Computed values

Q: What does r²SCAN give for ordered Ta₀.₅Nb₀.₅Bi (space group Cm)?
A: The density is 12.51 g/cm³, the mean distance to the nearest neighbour is 2.870 Å, the lattice constant a is 13.15 Å, the lattice constant b is 3.820 Å, the lattice constant c is 7.642 Å and the β of the conventional cell is 107.0 °.

Q: What does MACE-MPA-0 (machine-learned potential) give for MoTaNbC3 (space group P3m1)?
A: The volume is 11 Å³/atom.